Calculated properties

Compound, System, Theory, Wiberg bond order from Ge to the ligand's alcohol O, Wiberg bond order from Ge to the ligand's carboxyl O, Lowest Wiberg bond order from Ge to hydroxide, Highest Wiberg bond order from Ge to hydroxide
aqueous [Ge(C4H3O6)(OH)3]²⁻, "trigonal bipyramidal, singlet, ligand bound by 1 alcohol O and 1 carboxyl O, protonated at alcohol O; ligand, in any protonation state: L-tartrate", ωB97M-V/SMD//B3LYP-D4 with no outer waters, 0.67, 0.40, 0.65, 0.71